Computed values

formula & space group & theory & electron mean free path at room temperature [nm] \\
\hline
hafnium zinc carbide (Hf3ZnC2) & P-3m1, trigonal & phonons alone in PBEsol, at 300 K & 10.6 \\
BaPdAs & P63/mmc & phonons alone in PBEsol, at 300 K & 4.3 \\
Th2Sb2AsS & P4mm, tetragonal & phonons alone in PBEsol, at 300 K & 16.6 \\
potassium strontium gold antimonide (KSrAu2Sb2) & P-6m2, hexagonal & phonons alone in PBEsol, at 300 K & 8.1 \\
titanium cadmium indium carbide (Ti4CdInC2) & P-6m2, hexagonal & phonons alone in PBEsol, at 300 K & 10.7 \\
LiAg3 intermetallic & I4/mmm, tetragonal & phonons alone in PBEsol, at 300 K & 30.1 \\
LiRh2Al intermetallic & Fm-3m, cubic & phonons alone in PBEsol, at 300 K & 10.3 \\
CsYHg2Cd2 intermetallic & P-3m1, trigonal & phonons alone in PBEsol, at 300 K & 4.4 \\
titanium carbide (Ti3C2) & Immm, orthorhombic & phonons alone in PBEsol, at 300 K & 6.9 \\
rhodium indium sulfide (Rh3In2S2) & R-3m, rhombohedral & phonons alone in PBEsol, at 300 K & 3.6 \\
Ca2MgPt2 intermetallic & Immm, orthorhombic & phonons alone in PBEsol, at 300 K & 17.4 \\
YPd6Pb intermetallic & Fm-3m, cubic & phonons alone in PBEsol, at 300 K & 24.9 \\
1T-NiTe2 & P-3m1 & phonons alone in PBEsol, at 300 K & 7.6 \\
Ta5Mo2Re & P4mm & phonons alone in PBEsol, at 300 K & 11.9 \\
La2C2I & C2/m, monoclinic & phonons alone in r²SCAN, at 300 K & 4.8 \\
NiAs-type BiPt & - & phonons alone in PBEsol, at 300 K & 9.3 \\
Pd2CdZn intermetallic & P4/mmm, tetragonal & phonons alone in PBEsol, at 300 K & 35.4 \\
nickel telluride (NiTe) & R3m, rhombohedral & phonons alone in PBEsol, at 300 K & 7.2 \\
CaF2-type Al2Pt & - & phonons alone in PBEsol, at 300 K & 13.4 \\
potassium carbide (KC3) & P-3m1, trigonal & phonons alone in PBEsol, at 300 K & 16.8 \\
tetragonal YC2 & I4/mmm & phonons alone in PBEsol, at 300 K & 8.3 \\
CaPd6Pb intermetallic & Fm-3m, cubic & phonons alone in PBEsol, at 300 K & 8.7 \\
KLi2Pd3 intermetallic & P6/mmm, hexagonal & phonons alone in PBEsol, at 300 K & 34.7 \\
lanthanum copper iodide (La2Cu2I) & P6_3/mmc, hexagonal & phonons alone in r²SCAN, at 300 K & 3.0 \\